DFT results

γ-MoC (P-6m2) by PBE → density of states within about 0.2 eV of the Fermi level 0.214 states/eV per atom, mean Fermi velocity 5.550 10⁵ m/s, Drude plasma energy (mean over directions) 4.171 eV, Drude plasma energy (in the basal plane) 4.325 eV, Drude plasma energy (along c) 3.846 eV, resistivity times mean free path, ρλ (mean over directions) 16.55 10⁻¹⁶ Ω m²
delta-Ni<sub>2</sub>Al<sub>3</sub> (#164), +3% [0001] uniaxial strain, lateral dimensions fixed by PBEsol → resistivity from phonons at 300 K (in the basal plane) 5.004 μΩ cm, resistivity from phonons at 300 K (along c) 7.385 μΩ cm, electron-phonon coupling constant λ 0.143, electrons' mean free path at 300 K 27.11 nm
CuAu-ordered Ga<sub>0.5</sub>Al<sub>0.5</sub>N (#115) by r2SCAN → volume 10.9 Å³ per atom
ordered Ga<sub>0.5</sub>In<sub>0.5</sub>N (#156) by r2SCAN → volume 13.5 Å³ per atom
Zn<sub>2</sub>HgSe<sub>2</sub>Te (#156) by PBEsol → density 6.489 g/cm³, mean distance to the nearest neighbour 2.496 Å, lattice constant a 4.206 Å, lattice constant c 10.30 Å, mean distance from the Hg site to its 4 nearest neighbours 2.672 Å
B<sub>4</sub>PAsSb<sub>2</sub> (#121) by LDA → hole mass (harmonic mean over directions) 0.238 m_e
BeSSe<sub>4</sub> (#82) by PBEsol → computed band gap 0.00 eV
InAl2PAs2 (I-4m2) by PBEsol (remark: without LO-TO splitting) → highest zone-center phonon frequency 396 cm⁻¹